Computed values

| Crystal | Symmetry | Theory | Remark | ΔE_f [eV/atom] |
|---|---|---|---|---|
| NbSSe | R3m | MS2 | doubtful: it includes the strain energy of another functional's geometry | -1.01 |